At the r²SCAN+rVV10 level, the etch step *InCl + HCl(g) → *InCl-Cl + H (on 1 O) (HCl splitting its H-Cl bond; once the site has reacted with 1 HCl) on bare amorphous InGaZnO4 (at a site with one In that starts bonded to O at 1.96, O at 2.01, O at 2.13 and O at 2.22 Å, 1.16 nm² cell) (remark: one patch of a glass that a learned potential made; the reference surface relaxed to a lower form; the saddle may be that of another motion; the site starts with other ligands than the equation's; so low a frequency is only rough) shows a TS imaginary frequency (lower bound) of 196 cm^-1.

According to r²SCAN+rVV10, the reaction O-H* + (O)2SiH(NMe2)* → (O)3SiH* + HNMe2 (later ligand exchange; following O-H* + SiH(NMe2)3 → O-SiH(NMe2)2* + HNMe2 and then O-H* + O-SiH(NMe2)2* → (O)2SiH(NMe2)* + HNMe2; the grafted Si is bonded to two O of the surface) on hydroxylated α-Al2O3(0001) surface bearing 15.3 bridging OH per nm² (1.37 nm² cell) (remark: so low a frequency is only rough) has a TS imaginary frequency (lower bound) of 198 cm^-1.

At the r²SCAN+rVV10 level, the reaction GeCl3* + H* → GeCl2* + HCl(g) (elimination from an adsorbed fragment; the group's Cl leaves with the other site's H, and its Ge atom bonds to that site) at two bonded surface atoms (Ge-GeCl3 and Ge-H) on otherwise H-passivated Si(110) surface (1.25 nm² cell) (remark: the saddle may be that of another motion; so low a frequency is only rough) shows a TS imaginary frequency (lower bound) of 25 cm^-1.

At the r²SCAN+rVV10 level, the reaction O-H* + Si2Cl6 → O-Si(SiCl3)Cl2* + HCl (first ligand exchange; SiCl3 = trichlorosilyl) on (-111) surface of monoclinic ZrO2, hydroxylated with 2.3 terminal and 2.3 bridging OH plus 2.3 H2O per nm² (1.33 nm² cell) (remark: other bonds change too; the saddle covers only a later part of the step; so low a frequency is only rough) shows a TS imaginary frequency (lower bound) of 45 cm^-1.